{"formula": "amorphous InGaZnO4 cooled from the melt at 3 K/ps", "case": "hydroxyl's O at an O vacancy holding two H (charge +2)", "xc": "r2SCAN", "remark": "such values missed their lab check; a learned potential made the glass; some sites include a lasting rearrangement of the glass", "site-averaged magnitude of C_Q for ¹⁷O (7 sites) [MHz]": 5.45, "minimum magnitude of the ¹⁷O quadrupolar coupling constant C_Q over 7 sites [MHz]": 4.13, "maximum magnitude of the ¹⁷O quadrupolar coupling constant C_Q over 7 sites [MHz]": 6.85, "variability (1 SD) in the magnitude of the ¹⁷O QCC (C_Q) across 7 sites [MHz]": 0.85}